r2SCAN+rVV10 predicts that the reaction Ni(hfac)* → Ni(hfac)(g) at the added Ni atom (originally bonded to 3 Ni) on Ni(111) with an adatom (1.30 nm² cell) (remark: not checked against measurements) has a desorption energy of the volatile etch product of 3.45 eV.